{"compound": "TiMn2In", "space_group": "P4/mmm, no. 123", "method": "MACE-MPA-0 (machine-learned potential)", "Voigt–Reuss–Hill shear modulus [GPa]": 51.59, "VRH Young's modulus [GPa]": 131.5, "second-order elastic constant C11 [GPa]": 178.9, "second-order elastic constant C12 [GPa]": 52.32, "second-order elastic constant C13 [GPa]": 85.26, "second-order elastic constant C33 [GPa]": 98.30}
{"compound": "BiAlCl6", "space_group": "R-3", "method": "DFT-r2SCAN", "Voigt–Reuss–Hill shear modulus [GPa]": 20.47, "VRH Young's modulus [GPa]": 50.30, "second-order elastic constant C11 [GPa]": 53.93, "second-order elastic constant C12 [GPa]": 9.51, "second-order elastic constant C13 [GPa]": 23.06}